Calculated properties

[HSE06] 3R-MoS2, Br at the S position, 3a site, CN = 3 (Mo), d_avg = 2.40 Å (remark: a charge may not be stable; this method missed its lab check): lowest stable defect charge state = -1 e
[HSE06] rhombohedral YOF (space group R-3m), Ag on Y's site (remark: a charge may not be stable; a lower state may be missing; the carriers may be the host's own; a further charge may be stable): lowest stable defect charge state = -4 e
[r2SCAN with HSE06 band edges] InAl3P4 (space group P-43m), Rh on Al's site, an ordered alloy: lowest stable defect charge state = -2 e
[r2SCAN with HSE06 band edges] zinc-blende GeSi (space group F-43m), vanadium (V, which isn't a vacancy) on Si's site (remark: a further charge may be stable; this method missed its lab check): lowest stable defect charge state = -1 e
[r2SCAN+rVV10 with HSE06 band edges] antimonselite (Sb2Se3), vanadium at the Sb position, Wyckoff 4c, CN = 5 (Se), d_avg = 2.84 Å (remark: a further charge may be stable; this method missed its lab check): lowest stable defect charge state = -1 e
[DD-RSH-CAM] ordered Ga0.125Al0.875N (space group Cm, no. 8), Br at the N position, at the 4b lattice site of an ordered alloy, surrounded by 3 aluminum and 1 gallium atoms averaging 1.90 Å from the site (remark: a charge may not be stable): lowest stable defect charge state = -1 e
[HSE06] A-La2O3, Cu at the La position (remark: a charge may not be stable; a lower state may be missing; a further charge may be stable; this method missed its lab check): lowest stable defect charge state = -4 e
[r2SCAN with HSE06 band edges] tetragonal perovskite BaTiO3, Pt at the Ba position (remark: the perfect host is probably unstable at 0 K; a further charge may be stable): lowest stable defect charge state = 0.00 e